DFT results

- intermetallic Mn2Ru5RhGa4 (Cm, monoclinic), biaxial ε_∥ = +2%, (010) plane: PBEsol (remark: not the ground state) maximum first-shell bond length around ruthenium 3.065 Å, ε_zz (z normal to the (010) plane) -1.805 %
- Hf2CoIr2NiAl2 (P-4m2): PBEsol transverse wave speed c_T in a polycrystalline solid 2.272 km s⁻¹, elastic Debye temperature θ_D 311.1 K
- MgKCl3 (magnesium potassium chloride) (R-3, rhombohedral): PET-OMAD-S (machine-learned potential) atomic volume 26.3 Å3/atom
- tialite (Al2TiO5), biaxial ε_∥ = +2.4%, (001) plane: rigid-ion Morse (force field) strain energy 13.63 meV/atom, average of the two in-plane principal stresses (tension taken as positive) 8.518 GPa
- Lu3InC (Pm-3m): LAK DOS within ~0.2 eV of E_F 0.095 states/eV per atom
- SiSn (Fm-3m, cubic): MACE-MPA-0 (machine-learned potential) relative energy E_rel (reference: P3m1 structure) 179.9 meV/atom
- C16H4F10N4 (P-1, triclinic): HSE06+D3(BJ) average electron effective mass 3.13 m0
- TiCr2S6 (titanium chromium sulfide) (C2/m, monoclinic), ε_[010] = +1.5%, uniaxial: TASK DOS within ~0.2 eV of E_F 0.389 states/eV per atom, spin polarization P close to the Fermi level 56.23 %, maximum atom-resolved spin moment 3.034 μ_B
- Cu3GeS4 (Pmn21, orthorhombic): PBEsol formation energy from the elements -0.37 eV per atom
- intermetallic CaY3Al8 (R3m, rhombohedral), biaxial ε_∥ = -1%, (0001) plane: r2SCAN DOS within ~0.4 eV of E_F 0.497 states/eV per atom, strain energy 2.202 meV/atom, average of the two in-plane principal stresses (tension taken as positive) -1.741 GPa
- Rb4OsO4 (rubidium osmium oxide) (C2/m, monoclinic): GW (G0W0 from r2SCAN) calculated band-gap energy 2.60 eV
- CaAuSb (calcium gold antimonide) (P63mc, hexagonal), biaxial ε_∥ = +1.6%, (10-10) plane: r2SCAN strain energy 3.170 meV/atom, average of the two in-plane principal stresses (tension taken as positive) 1.282 GPa
- Zr4S2Se5Te (P3m1, trigonal), biaxial ε_∥ = +0.75%, (0001) plane: HSE06+D3(BJ) DOS within ~0.4 eV of E_F 0.141 states/eV per atom
- H8Co3P2O12 (P21/c, monoclinic): r2SCAN (remark: without LO-TO splitting) highest phonon wavenumber at q = 0 (without LO–TO splitting) 3460 1/cm
- SrTiV2O8 (strontium titanium vanadium oxide) (P-3m1, trigonal), input structure in space group P-3: LDA (remark: doubtful: it includes the strain energy of another functional's geometry) relative energy E_rel (reference: P-3m1 structure) 0.01 meV/atom
- high-temperature La2WO6, -2.25% biaxial strain in (001), no Poisson relaxation: r2SCAN+rVV10 average electron effective mass 1.54 m0